## gas-phase dissociative ionization e⁻ + AlHMe2 → AlMe2 + H⁺ + 2 e⁻
ωB97M-V//ωB97X-D3(BJ) results
remark: not checked against measurements
thermochemical reaction threshold ΔE(0 K): 17.14 eV